Computed values

r2SCAN on HSE06 geometries gives a P-for-Al substitution in wurtzite aluminium nitride (net charge -1, electron spin 1/2, roughly Cs local symmetry) (remark: this charge is never the stable one) a net spin on all the Al atoms of 0.14 electrons, a net spin on all the N atoms of 0.37 electrons and a net spin on all the P atoms of 0.49 electrons. DD-PBE0 on HSE06 geometries predicts that a N interstitial defect in α-aluminium oxide (defect charge 0, electron spin 1/2, point symmetry ~C1) has a net spin on all the Al atoms of 0.04 electrons, a net spin on all the N atoms of 0.49 electrons and a net spin on all the O atoms of 0.47 electrons.